First-principles data

r2SCAN gives Sr6ON2F3 (C2/m) an average volume per atom of 19.4 Å^3/atom.

r²SCAN+rVV10 with HSE06 band edges gives hexagonal PbI2(0001) [4H polytype]/cubic AlAs(110) (remark: this method missed its lab check) a band offset CBM(PbI2) − CBM(AlAs) of -0.82 eV.

r²SCAN+U shifted to the HSE06 gap gives Ba2Ti2F11 (#154) a limiting efficiency of a 0.5-micrometre-thick solar cell based on the direct absorption spectrum of 1.3 %.

r²SCAN+rVV10 predicts that a neutral V_Bi center in Ca3Bi2Te6 (#166) (Bi-rich chemical potentials) (remark: ends as Ca on Bi's site, 4.7 Å from a vacancy of Ca) has an E_form of 2.04 eV.